Computed values

AgGaAl$_4$ (space group P2/c) by r²SCAN -> interband ε2 (3 eV) 8.0, interband ε2 (5 eV) 1.8
ZrRh5In4 (space group P4/mmm) by r²SCAN -> colour CIELAB (L*) 73, colour CIELAB (a*) 0.00, colour CIELAB (b*) 4, colour CIELAB (C*) 4
Ni$_2$Mn$_3$Nb(PO$_4$)$_6$ (space group P1) by r2SCAN+U -> hole mass (at 19° from the normal to the ab plane) 3.0 m_e, hole mass (at 6° from the normal to the bc plane) 3.1 m_e, hole mass (at 14° from b) 4.8 m_e
Cu$_2$Mo(NH$_3$)$_4$(CN)$_8$ (space group Fdd2) by r2SCAN+rVV10 -> field gradient Vzz (Cu) -12.1 ×10²¹ V/m², field gradient's asymmetry (Cu) 0.10, quadrupole coupling size (Cu) 64.3 MHz, highest NQR line (Cu) 32.2 MHz, field gradient Vzz (Mo) -10.6 ×10²¹ V/m², field gradient's asymmetry (Mo) 0.64